First-principles data

cadmium metaarsenate (CdAs2O6) [P-31m, no. 162], at p = 3 GPa
functional: PBEsol
ΔV/V: -2.133 %

rhombohedral LN [R3c, no. 161], at p = 16 GPa
functional: PBEsol
ΔV/V: -10.26 %

wurtzite ZnO [P63mc], at 2.5 GPa
functional: PBEsol
ΔV/V: -1.616 %

AlB2-type YB2 [P6/mmm], at 6 GPa
functional: PBEsol
ΔV/V: -3.209 %

α-molybdenum diboride, at p = 8 GPa
functional: PBEsol
ΔV/V: -2.352 %

ordered Ga0.5Al0.5P [P3m1, no. 156], at p = 4 GPa
functional: PBEsol
ΔV/V: -4.170 %

aluminum nitride (AlN), at p = 6 GPa
functional: PBEsol
ΔV/V: -2.778 %

B2PSb [P-4m2, no. 115], at p = 4 GPa
functional: PBEsol
ΔV/V: -2.819 %

Zn2CaAs2 [P-3m1, no. 164], at p = 2 GPa
functional: PBEsol
ΔV/V: -2.875 %

L10 CuAu, at p = 6 GPa
functional: PBEsol
ΔV/V: -3.165 %

carbon (C) [R-3m, no. 166], at p = 1 GPa
functional: rev-vdW-DF2
ΔV/V: -2.352 %

wurtzite silicon carbide, at p = 5 GPa
functional: PBEsol
ΔV/V: -2.129 %

wurtzite cadmium sulphide [P6_3mc, no. 186], at p = 6 GPa
functional: PBEsol
ΔV/V: -7.782 %

Ruddlesden-Popper barium orthostannate, at p = 1.5 GPa
functional: PBEsol
ΔV/V: -1.305 %

chalcopyrite lithium gallium telluride, at p = 2 GPa
functional: PBEsol
ΔV/V: -5.780 %

ε-zirconium dihydride [I4/mmm, no. 139], at p = 8 GPa
functional: PBEsol
ΔV/V: -5.105 %

ordered ZnS0.5Te0.5 [P3m1, no. 156], at p = 0.5 GPa
functional: PBEsol
ΔV/V: -0.820 %

gallium-I, at p = 20 GPa
functional: PBEsol
ΔV/V: -18.12 %

scheelite-type barium molybdate, at p = 3 GPa
functional: PBEsol
ΔV/V: -4.215 %

YKS2 [R-3m, no. 166], at p = 4 GPa
functional: PBEsol
ΔV/V: -6.947 %

hexagonal close-packed lanthanum, at p = 4 GPa
functional: r²SCAN
ΔV/V: -13.88 %

cristobalite-type BPO4 [I-4], at 3 GPa
functional: PBEsol
ΔV/V: -5.168 %

wurtzite boron phosphide, at p = 8 GPa
functional: PBEsol
ΔV/V: -4.247 %

hexagonal-diamond germanium [P6_3/mmc, no. 194], at p = 1.5 GPa
functional: PBEsol
ΔV/V: -2.187 %